Computed values

a slab model of the tetragonal Hf0.5Zr0.5O2 (110) surface (P42/nmc, free-standing, 6 cation layers) (indexed on a 3.6 × 3.6 × 5.2 Å cell, Hf and Zr in alternate planes, 1×2 cell, bare, held to its symmetry) was studied in r2SCAN+rVV10 (remark: not checked against measurements; keeps its phase only while its symmetry is held), where its surface stress along the cell's 5.06 Å edge (positive if tensile) equals -0.06 N/m, its surface stress perpendicular to the cell's 5.06 Å edge (positive if tensile) equals 1.14 N/m and its magnitude of the shear surface stress along the cell's 5.06 Å edge equals 0.00 N/m.
Sulfur replacing oxygen (S_O) in monoclinic hafnium dioxide (charge -1, spin 1/2, on the O site with 3 Hf at a mean 2.08 Å, about C1 symmetry, nucleus: S with 3 Hf at 2.37 to 2.52 Å and 2 O at 2.66 to 2.70 Å, part of the defect, 2.39 Å from the atom with the most spin) was studied in PBEsol on HSE06 geometries, where its quadrupole coupling eQVzz/h of ³³S equals -7.17 MHz and its net spin on the atom (in its Voronoi cell) equals 0.014 electrons.